Simulation summary

r2SCAN+U run on Mg2 O15 Ti7 in P2_1/m, No. 11 finished: per-atom electron population of the occupied Ti(3d) states = 2.0, Ti 3d-band center vs. E_F (occupied states) = -5.94 eV, per-atom electron population of the occupied O(2p) states = 5.0, O 2p-band center vs. E_F (occupied states) = -5.67 eV
DFT (r2SCAN) run on LiPd4HgP in P4/mmm finished: per-atom electron population of the occupied Pd(4d) states = 9.3, Pd 4d-band center vs. E_F (occupied states) = -3.14 eV, per-atom electron population of the occupied Hg(5d) states = 9.9, Hg 5d-band center vs. E_F (occupied states) = -7.60 eV, per-atom electron population of the occupied P(3p) states = 3.5, P 3p-band center vs. E_F (occupied states) = -5.43 eV
DFT (r2SCAN) run on Ta7Mo in R-3m finished: per-atom electron population of the occupied Ta(5d) states = 4.0, Ta 5d-band center vs. E_F (occupied states) = -1.81 eV, per-atom electron population of the occupied Mo(4d) states = 5.3, Mo 4d-band center vs. E_F (occupied states) = -1.90 eV
r2SCAN+rVV10 run on Ba1 Ir1 Sb2 in Cmcm, No. 63 finished: per-atom electron population of the occupied Ba(5p) states = 6.0, Ba 5p-band center vs. E_F (occupied states) = -13.60 eV, per-atom electron population of the occupied Ir(5d) states = 8.3, Ir 5d-band center vs. E_F (occupied states) = -2.78 eV, per-atom electron population of the occupied Sb(5s) states = 1.7, Sb 5s-band center vs. E_F (occupied states) = -9.73 eV